Within r2SCAN+D3(BJ), a two-dimensional structure of monoclinic TaMoReSe6 (Cm, No. 8) (1-layer) is found to have a formation enthalpy of -0.6 eV atom⁻¹.

A thin film exposing the (110) face of Zr4NbPd3 (roughly 7 Å in thickness, outermost Pd sites occupied by Ag) was studied in DFT-r2SCAN, where its E_vac − EF equals 4.2 eV.

Within DFT-PBEsol, Si substituting for P in InGaPSb (P3m1) (25% Si) is found to have a near-Fermi-level density of states (DOS, window half-width ≈ 0.4 eV) of 0.166 states/eV per atom.

Within DFT-PBEsol, the (100) surface of CuIn2AsSe2 (I-4m2) (8.4 Å film) is found to have an ionisation energy of 4.7 eV.

The (11-20) face of rhombohedral Hf2PtNiSi2 (R3m, No. 160) (6.3 Å slab) was studied in HSE12s (remark: doubtful: the run may have ended in a false, metastable or unconverged electronic or spin state), where its calculated band gap equals 0.0 eV.

Within DFT-HSE06, the point defect C_O (6-fold site) in tetragonal barium zirconium oxide (BaZrO3) (I4/mcm, No. 140) (1 out of 24) (remark: doubtful: it includes the strain energy of another functional's geometry) is found to have a substitutional energy of 8.9 eV.

The (001) face of orthorhombic ZrPtGe (Pnma, No. 62) (15.3 Å slab) was studied in DFT-PBEsol, where its E_vac − EF equals 4.1 eV.

monoclinic Fr8Hg2AsP3 (Pm, No. 6) was studied in r2SCAN+D4+SOC (remark: doubtful: it includes the strain energy of another functional's geometry), where its excess enthalpy over a mechanical mixture of R-3m Fr4HgP2 and R-3m Fr4HgAs2 equals 0.437 meV/atom.

The (10-10) face of hexagonal CaZnSn (P6_3mc, No. 186) (4.0 Å slab) was studied in DFT-HSE06, where its calculated band gap equals 0.0 eV.

Within DFT-HSE06, a neutral Na interstitial in NaInSb (P1) (36-atom cell, from the pure elements) (remark: doubtful: it includes the strain energy of another functional's geometry) is found to have an energy of formation of -0.2 eV.

The neutral point defect Zn_i in tetragonal LaPt2Zn2 (P4/mmm, No. 123) (30-atom supercell, referenced to the pure elements) was studied in r2SCAN+SOC (remark: doubtful: it includes the strain energy of another functional's geometry), where its energy of formation equals 1.1 eV.

The (110) face of tetragonal Ti4CuGa5 (P4/m, No. 83) (13.1 Å slab) was studied in r2SCAN+D3(BJ)-ATM, where its near-Fermi-level density of states (DOS, window half-width ≈ 0.2 eV) equals 0.674 states/eV per atom.